formula  space group  theory  volume [Å³/atom]
ScTiAlB2  No. 38  r2SCAN  12.4
K2AgAuI4  No. 42  r2SCAN+rVV10  37.9